compound  symmetry  system  functional  remark  WF [eV]
Ni5Ge  C2/m  (100) surface, 14.7 Å film  HSE06 hybrid DFT  doubtful: the run may have ended in a false, metastable or unconverged electronic or spin state  3.74
Hf5C4N  C2/m  (100) surface, 9.4 Å film  HISS  -  4.20
tetragonal Sb1 Sc1 Se1  P4/nmm  (110)-oriented surface, film thickness 13.4 Å  HISS  doubtful  3.86
Ti4Mo3  R-3m  (0001) surface, 12.8 Å film  HSE06 hybrid DFT  -  4.00
TiWO3  C2/m  (100) surface, 15.6 Å film  GGA-PBEsol  -  4.28
MgSc2Se  R-3m  (11-20) surface, 7.2 Å film  r²SCAN+D3(BJ)-ATM  -  3.20
trigonal La2 Sr1  P-3m1  (10-11)-oriented surface, film thickness 12.4 Å  GGA-PBEsol  -  2.77
SrLaCu2As2  P-3m1  (11-20) surface, 4.2 Å film  HSE06 hybrid DFT  -  2.85